Calculated properties

Formula; Symmetry; Case; Functional; Remark; Result
Ca3RhCu; Pmmn; (001) surface, 19.4 Å film; HSE06; doubtful; N(E) within ~0.2 eV of EF 0.382 states/eV per atom
GaPt2Si (001); #11; 12.5 Å film; HSE06; -; calculated energy gap 0.00 eV
CuPt6Sb; #123; -; HSE06; -; N(E) within ~0.4 eV of EF 0.509 states/eV per atom
In3Zr (100); #139; 4.2 Å film; HSE06; -; electron work function 3.88 eV
ZnBF5; C2/c; Hg substituting for Zn, 1 in 4; HSE06; -; "calculated maximum bandgap in the neighbourhood of the Fermi energy 6.251 eV; calculated energy gap between occupied and unoccupied states 6.251 eV"
ZnBa2; #140; -; r²SCAN; -; E_form -0.09 eV per atom
AgCuTeO; P4/nmm; (100) surface, 11.3 Å film; PBEsol; -; surface formation energy 0.16 J/m2
NaTiAlTaO6; R3; -; N12; doubtful; average electron effective mass 2.44 m0
AgZnPO4; I-4; -; HSE06; -; E_form -1.80 eV per atom
SnNaF2Br (001); #11; 7.7 Å film; HSE06; -; calculated direct band gap 4.604 eV
Pt3In2; P63/mmc; Tl substituting for In (site 2 of 3), 1 in 16; HSE06; doubtful; N(E) within ~0.4 eV of EF 0.152 states/eV per atom
delta1-MoN; -; Mg_Mo defect, 1 in 27; r²SCAN; -; N(E) within ~0.4 eV of EF 0.517 states/eV per atom
SnSi5C4Ge2; #6; neutral V_Si defect (site 2 of 5), 24-atom cell; PBEsol; doubtful; N(E) within ~0.4 eV of EF 0.145 states/eV per atom
ordered InP0.5As0.5; #156; Te_P defect (site 3 of 4), 1 in 12; r²SCAN; -; "lattice constant a 4.278 Å; cell parameter along the c axis 27.91 Å; mean distance between the dopant and its 4 nearest neighbours 2.897 Å; atomic volume change ΔΩ/Ω0 2.025 %"
SiC2N4; #224; F_N defect, 1 in 16; HSE06; -; "calculated maximum bandgap in the neighbourhood of the Fermi energy 5.194 eV; calculated energy gap between occupied and unoccupied states 5.194 eV"
Ti2TaC2Si; #164; neutral C_i defect, 48-atom cell, from the pure elements; PBEsol; -; defect formation energy 0.85 eV
Mo4V (001); #12; 8.0 Å film; PET-MAD-S 1.6 (machine-learned potential); -; surface formation energy 3.42 J/m2
rutile VO2 (101); #136; 9.5 Å film; HSE06; -; ionisation energy 5.83 eV
ordered K1.5Na1.5Bi (11-20); #156; 11.3 Å film; r²SCAN; -; calculated energy gap 0.47 eV
InY3O; #194; -; r²SCAN; -; N(E) within ~0.4 eV of EF 0.806 states/eV per atom
InAu4Sb3; #65; -; PBEsol; -; cell volume per atom 22.4 A^3/atom
Pd2Au3CuSn6; C2/m; (110) surface, 12.3 Å film; HSE06; -; electron work function 4.40 eV
Mo9W10Hf2C21; #189; far pair; PBEsol; doubtful; defect–defect interaction energy (negative if attractive) -0.034 eV
V2MgSe4 (010); #12; 8.5 Å film; r²SCAN; -; electron work function 4.74 eV